When a Zn atom (neighbours O at 1.91, 1.96 and 2.00 Å; H at 1.64 Å; nearest metal Zn at 2.56 Å; 1.64 Å from the defect) at interstitial H (charge -1; as H on metal; nearest metals Zn at 1.6 Å, Zn at 1.8 Å, Ga at 2.8 Å, Ga at 3.0 Å and In at 3.1 Å) in amorphous InGaZnO4 (cooled at 3 K/ps) is calculated with HSE06 on r²SCAN geometries (remark: such values missed their lab check; a learned potential made the glass; usually not the lowest form at this charge), the quadrupole coupling C_Q of ⁶⁷Zn is -14.4 MHz and the field-gradient asymmetry η is 0.72.
We ran optB88-vdW//r²SCAN+rVV10 on methoxo(methyl)bis(methylcyclopentadienyl)hafnium adsorbed on a full inhibitor layer of trimethoxy(propyl)silane (bound by Si(nPr)(OMe)3 + H* → SiC5H13O2* + CH4O; 2.8 per nm²), less one molecule per cell, on amorphous SiO₂ with 4.1 OH per 100 Å² of surface (slab cell with a surface area of 1.45 nm²) (remark: not checked against measurements; one patch of a glass that a learned potential made; the slab has a lower form) and found that its molecular adsorption energy (negative if bound) is -1.20 eV.